{"formula": "ordered Mg0.5Hg0.5I (11-20)", "sg": "R-3m, rhombohedral", "case": "6.1 Å thick film", "xc": "r²SCAN", "ionization potential [eV]": 6.0}
{"formula": "SrSnS2", "sg": "Cm", "case": "(010) surface, 5.9 Å film", "xc": "TASK", "ionization potential [eV]": 3.8}
{"formula": "MgY2HfO6 (010)", "sg": "P21/c, monoclinic", "case": "11.3 Å thick film", "xc": "HISS", "ionization potential [eV]": 7.4}
{"formula": "barium magnesium fluoride (010)", "sg": "Cmc21, orthorhombic", "case": "14.6 Å thick film", "xc": "HSE12", "ionization potential [eV]": 9.9}
{"formula": "ordered Sn0.5Ge1.5C (11-20)", "sg": "P3m1, trigonal", "case": "3.6 Å thick film", "xc": "HSE06", "ionization potential [eV]": 5.0}
{"formula": "SrMg2O3 (100)", "sg": "Immm, orthorhombic", "case": "5.0 Å thick film", "xc": "r²SCAN", "ionization potential [eV]": 4.2}
{"formula": "CsLaTe2 (11-20)", "sg": "R-3m, rhombohedral", "case": "11.7 Å thick film", "xc": "HSE06", "ionization potential [eV]": 4.5}
{"formula": "ordered Ge0.4Si0.6 (110)", "sg": "C2/c, monoclinic", "case": "9.3 Å film with H-terminated surfaces", "xc": "r²SCAN", "ionization potential [eV]": 4.9}